{"compound": "PbSn₄Se₅ (lead tin selenide)", "space_group": "I4/mmm", "system": "ε_biax = +1.6% in the (001) plane", "method": "PBEsol", "strain along the (001) plane normal [%]": -0.256}